First-principles data

We ran DFT-PBEsol on fluorite-type Ga2Au and found that its D(E) averaged from about 0.2 eV below to about 0.2 eV above EF is 0.308 states/eV per atom, its average Fermi velocity is 11.17 10⁵ m/s, its Drude ħω_p (rms average over x, y and z) is 7.634 eV and its direction-averaged ρλ is 10.26 10⁻¹⁶ Ω m².